Relaxed structures from a DFT study of these cases:
- a 2-atom Zn cluster on 4H-SiC(0001), with one H on each top Si atom
- a single Zn adatom on 4H-SiC(0001), with one H on each top Si atom
- a 3-atom Zn cluster on 4H-SiC(0001), with one H on each top Si atom
- a 4-atom Zn cluster on 4H-SiC(0001), with one H on each top Si atom
- a 5-atom Zn cluster on 4H-SiC(0001), with one H on each top Si atom
- a 6-atom Zn cluster on 4H-SiC(0001), with one H on each top Si atom

They can include metastable forms and reference structures, such as a clean host or a free molecule. Learned potentials proposed many of the starting structures, and made any amorphous part.

A slab (C48H24Si48Zn6), relaxed in r2SCAN+rVV10 with the first 36 atoms held:
126
Lattice="10.6518 0 0 -5.3259 9.2248 0 0 0 29.3" pbc="T T F"
H 0 0 2
H 5.326 0 2
H 2.663 1.537 2
H 7.989 1.537 2
H 0 3.075 2
H 5.326 3.075 2
H -2.663 4.612 2
H 2.663 4.612 2
H 0 6.15 2
H 5.326 6.15 2
H -2.663 7.687 2
H 2.663 7.687 2
C 0 0 3.098
C 5.326 0 3.098
C 2.663 1.537 3.098
C 7.989 1.537 3.098
C 0 3.075 3.098
C 5.326 3.075 3.098
C -2.663 4.612 3.098
C 2.663 4.612 3.098
C 0 6.15 3.098
C 5.326 6.15 3.098
C -2.663 7.687 3.098
C 2.663 7.687 3.098
Si 3.551 0 3.729
Si 8.876 0 3.729
Si 0.888 1.537 3.729
Si 6.214 1.537 3.729
Si -1.775 3.075 3.729
Si 3.551 3.075 3.729
Si 0.888 4.612 3.729
Si 6.214 4.612 3.729
Si -1.775 6.15 3.729
Si 3.551 6.15 3.729
Si -4.438 7.687 3.729
Si 0.888 7.687 3.729
C 3.551 0 5.617
C 8.877 0 5.617
C 0.888 1.537 5.617
C 6.214 1.538 5.617
C -1.775 3.075 5.616
C 3.551 3.075 5.617
C 0.888 4.612 5.617
C 6.214 4.612 5.617
C -1.775 6.15 5.617
C 3.551 6.15 5.617
C -4.438 7.687 5.617
C 0.888 7.688 5.617
Si 0 -0.001 6.245
Si 5.326 0 6.246
Si 2.663 1.537 6.245
Si 7.989 1.537 6.245
Si 0 3.075 6.245
Si 5.326 3.075 6.246
Si -2.663 4.612 6.245
Si 2.663 4.612 6.245
Si 5.326 6.15 6.246
Si 0.001 6.15 6.245
Si -2.663 7.687 6.245
Si 2.663 7.687 6.246
C 0 -0.001 8.129
C 5.326 0 8.129
C 2.663 1.537 8.129
C 7.989 1.537 8.128
C 0 3.075 8.128
C 5.326 3.075 8.129
C -2.663 4.613 8.127
C 2.663 4.613 8.128
C 5.326 6.15 8.129
C 0.001 6.15 8.128
C -2.663 7.687 8.129
C 2.663 7.687 8.13
Si 1.775 -0.001 8.763
Si 7.101 0 8.765
Si -0.888 1.537 8.762
Si 4.438 1.537 8.764
Si 1.776 3.075 8.761
Si 7.102 3.075 8.762
Si -0.888 4.613 8.761
Si 4.438 4.613 8.764
Si -3.551 6.149 8.763
Si 1.776 6.15 8.765
Si -0.887 7.687 8.764
Si 4.438 7.687 8.765
C 1.775 -0.001 10.657
C 7.101 0 10.658
C 4.438 1.538 10.658
C 9.763 1.536 10.653
C 1.776 3.075 10.652
C 7.103 3.075 10.654
C -0.888 4.614 10.652
C 4.438 4.613 10.657
C 1.776 6.15 10.657
C 7.101 6.148 10.655
C -0.887 7.687 10.655
C 4.438 7.687 10.658
Si -0.001 0.001 11.275
Si 5.326 0 11.276
Si 2.661 1.539 11.265
Si 7.989 1.538 11.272
Si -0.001 3.075 11.264
Si 5.329 3.076 11.269
Si -2.662 4.612 11.274
Si 2.662 4.612 11.274
Si 0 6.149 11.272
Si 5.326 6.15 11.275
Si -2.662 7.684 11.269
Si 2.663 7.687 11.276
H 0.002 0.005 12.767
H 5.321 0.002 12.767
H 2.656 1.542 12.765
H 7.992 1.541 12.765
H 0.003 3.074 12.753
H 5.33 3.074 12.763
H -2.658 4.61 12.765
H 2.659 4.605 12.766
H -0.004 6.146 12.765
H 5.328 6.148 12.766
H -2.662 7.686 12.762
H 2.662 7.687 12.766
Zn 2.496 0.029 15.146
Zn 3.919 2.377 15.15
Zn -1.276 2.307 15.43
Zn 1.325 2.348 15.428
Zn -0.02 4.574 15.425
Zn 0.053 3.055 17.549

A slab (C48H24Si48Zn6), relaxed in r2SCAN+rVV10 with the first 36 atoms held:
126
Lattice="10.6518 0 0 -5.3259 9.2248 0 0 0 29.3" pbc="T T F"
H 0 0 2
H 5.326 0 2
H 2.663 1.537 2
H 7.989 1.537 2
H 0 3.075 2
H 5.326 3.075 2
H -2.663 4.612 2
H 2.663 4.612 2
H 0 6.15 2
H 5.326 6.15 2
H -2.663 7.687 2
H 2.663 7.687 2
C 0 0 3.098
C 5.326 0 3.098
C 2.663 1.537 3.098
C 7.989 1.537 3.098
C 0 3.075 3.098
C 5.326 3.075 3.098
C -2.663 4.612 3.098
C 2.663 4.612 3.098
C 0 6.15 3.098
C 5.326 6.15 3.098
C -2.663 7.687 3.098
C 2.663 7.687 3.098
Si 3.551 0 3.729
Si 8.876 0 3.729
Si 0.888 1.537 3.729
Si 6.214 1.537 3.729
Si -1.775 3.075 3.729
Si 3.551 3.075 3.729
Si 0.888 4.612 3.729
Si 6.214 4.612 3.729
Si -1.775 6.15 3.729
Si 3.551 6.15 3.729
Si -4.438 7.687 3.729
Si 0.888 7.687 3.729
C 3.551 0 5.617
C 8.877 0 5.617
C 0.888 1.537 5.617
C 6.214 1.537 5.617
C -1.775 3.075 5.617
C 3.551 3.075 5.617
C 0.888 4.612 5.617
C 6.214 4.612 5.617
C -1.775 6.149 5.617
C 3.551 6.15 5.617
C -4.438 7.687 5.617
C 0.888 7.687 5.617
Si 0 0 6.245
Si 5.326 0 6.245
Si 2.663 1.538 6.245
Si 7.989 1.537 6.245
Si 0.001 3.075 6.245
Si 5.326 3.075 6.246
Si -2.662 4.612 6.246
Si 2.663 4.612 6.246
Si 0.001 6.15 6.246
Si 5.326 6.149 6.245
Si -2.662 7.687 6.245
Si 2.663 7.687 6.245
C 0 0 8.128
C 5.326 0 8.129
C 2.664 1.538 8.128
C 7.989 1.537 8.129
C 0.001 3.075 8.128
C 5.327 3.075 8.13
C -2.662 4.612 8.13
C 2.663 4.612 8.13
C 0.001 6.15 8.13
C 5.327 6.149 8.128
C -2.662 7.687 8.128
C 2.663 7.687 8.129
Si 1.777 0 8.762
Si 7.101 -0.001 8.763
Si -0.887 1.538 8.76
Si 4.439 1.538 8.764
Si 1.776 3.075 8.765
Si 7.101 3.075 8.764
Si -0.887 4.612 8.765
Si 4.439 4.613 8.765
Si 1.776 6.15 8.765
Si -3.55 6.151 8.763
Si -0.888 7.687 8.764
Si 4.439 7.686 8.761
C 1.777 0 10.652
C 7.101 -0.001 10.657
C -0.886 1.539 10.652
C 4.439 1.538 10.656
C 1.776 3.075 10.658
C 7.102 3.075 10.658
C -0.886 4.612 10.658
C 4.439 4.613 10.657
C 1.776 6.15 10.659
C -3.551 6.151 10.655
C -0.888 7.686 10.656
C 4.438 7.686 10.652
Si 5.324 -0.001 11.272
Si 2.663 1.536 11.274
Si 7.992 1.536 11.263
Si 0.001 3.074 11.273
Si 5.326 3.075 11.274
Si -2.662 4.615 11.271
Si 2.665 4.612 11.275
Si 0 6.15 11.275
Si 5.327 6.151 11.274
Si -2.664 7.688 11.273
Si 2.665 7.687 11.272
Si -5.326 9.224 11.263
H 2.662 1.53 12.766
H 7.997 1.534 12.764
H -0.002 3.068 12.768
H 5.332 3.075 12.767
H 2.667 4.613 12.765
H 7.986 4.611 12.765
H 0 6.152 12.766
H 5.326 6.154 12.766
H -2.668 7.693 12.765
H 2.672 7.693 12.767
H 0.003 9.223 12.765
H 5.321 9.222 12.754
Zn 7.607 2.856 15.04
Zn 7.057 0.334 15.091
Zn 1.195 0.182 15.293
Zn -0.649 1.942 15.516
Zn 4.17 8.455 15.523
Zn -0.06 0.414 17.515

A slab (C48H24Si48Zn6), relaxed in PBEsol with the first 36 atoms held:
126
Lattice="10.6518 0 0 -5.3259 9.2248 0 0 0 29.3" pbc="T T F"
H 0 0 2
H 5.326 0 2
H 2.663 1.537 2
H 7.989 1.537 2
H 0 3.075 2
H 5.326 3.075 2
H -2.663 4.612 2
H 2.663 4.612 2
H 0 6.15 2
H 5.326 6.15 2
H -2.663 7.687 2
H 2.663 7.687 2
C 0 0 3.098
C 5.326 0 3.098
C 2.663 1.537 3.098
C 7.989 1.537 3.098
C 0 3.075 3.098
C 5.326 3.075 3.098
C -2.663 4.612 3.098
C 2.663 4.612 3.098
C 0 6.15 3.098
C 5.326 6.15 3.098
C -2.663 7.687 3.098
C 2.663 7.687 3.098
Si 3.551 0 3.729
Si 8.876 0 3.729
Si 0.888 1.537 3.729
Si 6.214 1.537 3.729
Si -1.775 3.075 3.729
Si 3.551 3.075 3.729
Si 0.888 4.612 3.729
Si 6.214 4.612 3.729
Si -1.775 6.15 3.729
Si 3.551 6.15 3.729
Si -4.438 7.687 3.729
Si 0.888 7.687 3.729
C 3.552 0 5.617
C 0.888 1.536 5.617
C 6.215 1.539 5.617
C -1.775 3.075 5.617
C 3.551 3.075 5.617
C 0.887 4.612 5.617
C 6.215 4.613 5.618
C 3.55 6.15 5.617
C -1.775 6.15 5.617
C -4.438 7.686 5.618
C 0.887 7.688 5.617
C 3.551 9.224 5.617
Si 0 -0.001 6.247
Si 5.327 0.001 6.247
Si 2.664 1.538 6.247
Si 7.99 1.537 6.247
Si 0.001 3.074 6.247
Si 5.326 3.075 6.247
Si -2.662 4.612 6.247
Si 2.663 4.612 6.247
Si 0 6.149 6.247
Si 5.325 6.149 6.247
Si -2.662 7.688 6.247
Si 2.662 7.687 6.247
C 5.327 0.002 8.132
C 2.665 1.536 8.131
C 7.99 1.538 8.132
C -0.001 3.074 8.131
C 5.327 3.077 8.132
C -2.662 4.614 8.132
C 2.662 4.612 8.131
C -0.001 6.15 8.132
C 5.327 6.149 8.133
C -2.662 7.687 8.132
C 2.662 7.687 8.133
C -5.325 9.222 8.133
Si 1.777 0 8.768
Si 7.102 0.001 8.768
Si -0.887 1.536 8.767
Si 4.439 1.539 8.768
Si 1.775 3.073 8.765
Si 7.102 3.076 8.766
Si -0.887 4.612 8.769
Si 4.437 4.612 8.768
Si 1.774 6.149 8.767
Si -3.55 6.15 8.768
Si -0.886 7.689 8.766
Si 4.437 7.686 8.767
C 7.102 0.002 10.662
C -0.889 1.538 10.662
C 4.439 1.538 10.662
C 1.773 3.071 10.656
C 7.1 3.079 10.657
C -0.888 4.612 10.662
C 4.437 4.612 10.662
C 1.775 6.148 10.662
C -3.548 6.151 10.662
C -0.883 7.688 10.657
C 4.439 7.687 10.663
C -3.548 9.223 10.662
Si 0.001 0 11.27
Si 5.326 0 11.28
Si 2.663 1.538 11.28
Si 7.987 1.543 11.277
Si 0.001 3.075 11.279
Si 5.327 3.075 11.28
Si -2.663 4.612 11.282
Si 2.66 4.607 11.277
Si 5.327 6.149 11.27
Si -0.001 6.15 11.28
Si -2.656 7.687 11.279
Si 2.662 7.687 11.27
H 2.652 1.537 12.785
H 7.988 1.54 12.785
H 0.005 3.064 12.786
H 5.331 3.085 12.787
H 2.661 4.609 12.784
H 7.977 4.614 12.788
H 0.008 6.16 12.788
H 5.323 6.154 12.795
H -2.659 7.686 12.787
H 2.667 7.689 12.794
H -5.325 9.223 12.794
H 0.006 9.215 12.786
Zn 3.664 6.265 14.706
Zn 6.106 7.705 14.706
Zn 3.553 9.117 14.713
Zn 0.516 1.009 14.889
Zn 5.952 5.158 14.882
Zn 1.501 7.601 14.883

A slab (C48H24Si48Zn6), relaxed in rev-vdW-DF2 with the first 36 atoms held:
126
Lattice="10.6518 0 0 -5.3259 9.2248 0 0 0 29.3" pbc="T T F"
H 0 0 2
H 5.326 0 2
H 2.663 1.537 2
H 7.989 1.537 2
H 0 3.075 2
H 5.326 3.075 2
H -2.663 4.612 2
H 2.663 4.612 2
H 0 6.15 2
H 5.326 6.15 2
H -2.663 7.687 2
H 2.663 7.687 2
C 0 0 3.098
C 5.326 0 3.098
C 2.663 1.537 3.098
C 7.989 1.537 3.098
C 0 3.075 3.098
C 5.326 3.075 3.098
C -2.663 4.612 3.098
C 2.663 4.612 3.098
C 0 6.15 3.098
C 5.326 6.15 3.098
C -2.663 7.687 3.098
C 2.663 7.687 3.098
Si 3.551 0 3.729
Si 8.876 0 3.729
Si 0.888 1.537 3.729
Si 6.214 1.537 3.729
Si -1.775 3.075 3.729
Si 3.551 3.075 3.729
Si 0.888 4.612 3.729
Si 6.214 4.612 3.729
Si -1.775 6.15 3.729
Si 3.551 6.15 3.729
Si -4.438 7.687 3.729
Si 0.888 7.687 3.729
C 3.551 0 5.624
C 8.877 0 5.625
C 0.888 1.537 5.624
C 6.214 1.537 5.624
C -1.775 3.075 5.624
C 3.551 3.075 5.624
C 0.888 4.612 5.624
C 6.214 4.612 5.624
C -1.775 6.15 5.624
C 3.551 6.15 5.625
C -4.438 7.687 5.625
C 0.889 7.687 5.624
Si 0 0 6.26
Si 5.327 0 6.259
Si 2.663 1.537 6.259
Si 7.989 1.538 6.259
Si 0 3.075 6.259
Si 5.326 3.075 6.259
Si -2.663 4.613 6.259
Si 2.663 4.612 6.259
Si 0.001 6.15 6.259
Si 5.326 6.15 6.26
Si -2.663 7.687 6.259
Si 2.663 7.687 6.26
C 5.327 0 8.149
C 2.663 1.537 8.149
C 0 3.075 8.149
C 5.325 3.075 8.149
C -2.663 4.613 8.148
C 0.001 6.149 8.149
C -2.663 7.687 8.15
C 0 0 8.151
C 7.989 1.538 8.15
C 2.663 4.612 8.15
C 5.326 6.15 8.151
C 2.663 7.687 8.151
Si 1.776 0 8.79
Si 7.101 0 8.79
Si -0.888 1.538 8.79
Si 4.438 1.537 8.788
Si 1.775 3.074 8.789
Si 7.101 3.076 8.788
Si -0.887 4.612 8.788
Si 4.438 4.612 8.79
Si -3.55 6.15 8.79
Si 1.776 6.149 8.79
Si -0.886 7.687 8.788
Si 4.439 7.687 8.79
C 1.777 0 10.691
C 7.101 0.001 10.691
C -0.888 1.538 10.691
C 4.439 1.537 10.685
C 1.775 3.073 10.686
C 7.1 3.077 10.686
C -0.887 4.612 10.684
C 4.438 4.611 10.691
C -3.549 6.15 10.691
C 1.775 6.149 10.691
C -0.885 7.687 10.686
C 4.439 7.687 10.692
Si 0.001 0.001 11.31
Si 5.324 0.001 11.313
Si 2.665 1.538 11.314
Si 7.987 1.541 11.312
Si 0 3.077 11.313
Si 5.326 3.072 11.313
Si -2.66 4.611 11.313
Si 2.661 4.608 11.313
Si -0.002 6.148 11.313
Si 5.327 6.149 11.31
Si -2.658 7.687 11.312
Si 2.662 7.687 11.31
H 0.001 -0.001 12.817
H 5.321 0.002 12.814
H 2.668 1.541 12.815
H 7.985 1.545 12.814
H 0.001 3.081 12.814
H 5.327 3.069 12.814
H -2.658 4.609 12.814
H 2.659 4.604 12.815
H -0.005 6.147 12.814
H 5.325 6.152 12.817
H -2.654 7.687 12.814
H 2.665 7.688 12.817
Zn 3.607 6.21 15.111
Zn 6.219 7.671 15.123
Zn 3.504 9.215 15.128
Zn 0.63 1.138 15.284
Zn 6.005 4.962 15.284
Zn 1.302 7.623 15.282

A slab (C48H24Si48Zn6), relaxed in PBEsol with the first 36 atoms held:
126
Lattice="10.6518 0 0 -5.3259 9.2248 0 0 0 29.3" pbc="T T F"
H 0 0 2
H 5.326 0 2
H 2.663 1.537 2
H 7.989 1.537 2
H 0 3.075 2
H 5.326 3.075 2
H -2.663 4.612 2
H 2.663 4.612 2
H 0 6.15 2
H 5.326 6.15 2
H -2.663 7.687 2
H 2.663 7.687 2
C 0 0 3.098
C 5.326 0 3.098
C 2.663 1.537 3.098
C 7.989 1.537 3.098
C 0 3.075 3.098
C 5.326 3.075 3.098
C -2.663 4.612 3.098
C 2.663 4.612 3.098
C 0 6.15 3.098
C 5.326 6.15 3.098
C -2.663 7.687 3.098
C 2.663 7.687 3.098
Si 3.551 0 3.729
Si 8.876 0 3.729
Si 0.888 1.537 3.729
Si 6.214 1.537 3.729
Si -1.775 3.075 3.729
Si 3.551 3.075 3.729
Si 0.888 4.612 3.729
Si 6.214 4.612 3.729
Si -1.775 6.15 3.729
Si 3.551 6.15 3.729
Si -4.438 7.687 3.729
Si 0.888 7.687 3.729
C 3.551 0 5.617
C 8.877 0 5.617
C 0.888 1.537 5.617
C 6.214 1.537 5.617
C -1.775 3.075 5.618
C 3.551 3.075 5.618
C 0.888 4.612 5.617
C 6.214 4.612 5.617
C -1.775 6.149 5.617
C 3.551 6.149 5.617
C -4.438 7.687 5.617
C 0.888 7.687 5.617
Si 0 0 6.246
Si 5.326 0 6.247
Si 2.663 1.538 6.247
Si 7.989 1.537 6.247
Si 0.001 3.075 6.247
Si 5.326 3.075 6.247
Si -2.663 4.612 6.247
Si 2.663 4.612 6.248
Si 0 6.149 6.248
Si 5.326 6.149 6.247
Si -2.663 7.687 6.247
Si 2.663 7.687 6.247
C 0 -0.001 8.131
C 5.326 0 8.133
C 2.664 1.538 8.132
C 7.989 1.537 8.132
C 0.001 3.075 8.131
C 5.327 3.075 8.133
C -2.663 4.612 8.133
C 2.663 4.612 8.133
C 0 6.149 8.133
C 5.326 6.149 8.131
C -2.663 7.687 8.131
C 2.663 7.687 8.131
Si 1.776 0 8.765
Si 7.101 -0.001 8.766
Si -0.887 1.538 8.764
Si 4.439 1.537 8.768
Si 1.776 3.074 8.768
Si 7.102 3.075 8.767
Si -0.887 4.612 8.768
Si 4.439 4.612 8.768
Si 1.776 6.149 8.768
Si -3.551 6.15 8.767
Si -0.888 7.686 8.768
Si 4.438 7.686 8.765
C 1.776 0 10.656
C -0.886 1.537 10.656
C 4.438 1.538 10.662
C 1.776 3.074 10.662
C 7.102 3.074 10.662
C -0.887 4.612 10.662
C 4.439 4.612 10.662
C 1.776 6.149 10.662
C -3.551 6.151 10.66
C -0.888 7.686 10.661
C 4.438 7.686 10.656
C 1.775 9.224 10.661
Si 5.324 -0.001 11.277
Si 2.663 1.536 11.279
Si 7.992 1.536 11.27
Si 0 3.073 11.278
Si 5.326 3.075 11.28
Si -2.663 4.614 11.276
Si 2.664 4.612 11.28
Si 0 6.15 11.279
Si 5.326 6.15 11.279
Si -2.664 7.688 11.278
Si 2.665 7.687 11.277
Si -5.326 9.223 11.271
H 5.337 0 12.785
H 2.655 1.527 12.785
H 7.995 1.531 12.787
H -0.006 3.062 12.786
H 5.338 3.074 12.786
H 2.663 4.612 12.783
H 7.984 4.606 12.785
H 0 6.15 12.783
H 5.325 6.157 12.783
H -2.671 7.697 12.783
H 2.669 7.697 12.786
H 5.324 9.22 12.778
Zn 7.068 0.357 15.003
Zn 7.599 2.882 14.956
Zn 1.188 0.225 15.254
Zn -0.661 1.984 15.489
Zn 4.166 8.493 15.494
Zn -0.064 0.45 17.488

A slab (C48H24Si48Zn6), relaxed in rev-vdW-DF2 with the first 36 atoms held:
126
Lattice="10.6518 0 0 -5.3259 9.2248 0 0 0 29.3" pbc="T T F"
H 0 0 2
H 5.326 0 2
H 2.663 1.537 2
H 7.989 1.537 2
H 0 3.075 2
H 5.326 3.075 2
H -2.663 4.612 2
H 2.663 4.612 2
H 0 6.15 2
H 5.326 6.15 2
H -2.663 7.687 2
H 2.663 7.687 2
C 0 0 3.098
C 5.326 0 3.098
C 2.663 1.537 3.098
C 7.989 1.537 3.098
C 0 3.075 3.098
C 5.326 3.075 3.098
C -2.663 4.612 3.098
C 2.663 4.612 3.098
C 0 6.15 3.098
C 5.326 6.15 3.098
C -2.663 7.687 3.098
C 2.663 7.687 3.098
Si 3.551 0 3.729
Si 8.876 0 3.729
Si 0.888 1.537 3.729
Si 6.214 1.537 3.729
Si -1.775 3.075 3.729
Si 3.551 3.075 3.729
Si 0.888 4.612 3.729
Si 6.214 4.612 3.729
Si -1.775 6.15 3.729
Si 3.551 6.15 3.729
Si -4.438 7.687 3.729
Si 0.888 7.687 3.729
C 3.551 0 5.624
C 8.877 0 5.624
C 0.888 1.537 5.624
C 6.214 1.537 5.624
C -1.775 3.075 5.624
C 3.551 3.075 5.624
C 0.888 4.612 5.624
C 6.214 4.612 5.624
C -1.775 6.149 5.624
C 3.551 6.15 5.624
C -4.438 7.687 5.624
C 0.888 7.687 5.624
Si 0 0 6.259
Si 5.326 0 6.259
Si 2.663 1.538 6.259
Si 7.989 1.537 6.259
Si 0 3.075 6.259
Si 5.326 3.075 6.26
Si -2.663 4.612 6.26
Si 2.663 4.612 6.26
Si 0 6.149 6.259
Si 5.326 6.149 6.259
Si -2.663 7.687 6.259
Si 2.663 7.687 6.259
C 0 0 8.149
C 5.326 0 8.15
C 2.663 1.538 8.149
C 7.989 1.538 8.149
C 0.001 3.075 8.149
C 5.326 3.075 8.15
C 0 6.149 8.15
C 5.326 6.149 8.149
C -2.663 7.687 8.149
C 2.662 7.687 8.149
C -2.663 4.612 8.15
C 2.663 4.612 8.15
Si 1.776 0 8.789
Si 7.101 0 8.79
Si -0.887 1.538 8.787
Si 4.439 1.538 8.79
Si 1.776 3.075 8.79
Si 7.101 3.075 8.791
Si -0.887 4.612 8.79
Si 4.438 4.612 8.791
Si 1.775 6.149 8.79
Si -3.551 6.15 8.789
Si -0.888 7.687 8.79
Si 4.438 7.686 8.788
C 1.776 0 10.687
C 7.101 -0.001 10.69
C -0.887 1.538 10.685
C 4.438 1.538 10.687
C 1.776 3.075 10.689
C 7.102 3.075 10.692
C -0.887 4.613 10.689
C 4.439 4.613 10.69
C 1.775 6.149 10.69
C -3.551 6.151 10.687
C -0.888 7.686 10.688
C 4.438 7.686 10.686
Si -0.001 0 11.307
Si 5.324 -0.001 11.312
Si 2.663 1.537 11.313
Si 7.99 1.536 11.309
Si 0 3.075 11.312
Si 5.325 3.075 11.315
Si -2.663 4.615 11.313
Si 2.663 4.612 11.315
Si 0 6.15 11.315
Si 5.327 6.15 11.315
Si -2.663 7.687 11.314
Si 2.664 7.686 11.312
H 5.325 -0.001 12.814
H 10.644 0 12.807
H 2.662 1.536 12.814
H 7.994 1.532 12.814
H -0.001 3.07 12.814
H 5.327 3.073 12.817
H -2.663 4.616 12.815
H 2.663 4.614 12.816
H 0 6.149 12.817
H 5.327 6.152 12.816
H -2.665 7.688 12.815
H 2.667 7.689 12.815
Zn 7.553 2.877 15.319
Zn 6.941 0.162 15.387
Zn 1.521 0.167 15.466
Zn -0.518 1.913 15.595
Zn 4.385 8.329 15.575
Zn 0.057 0.358 17.749
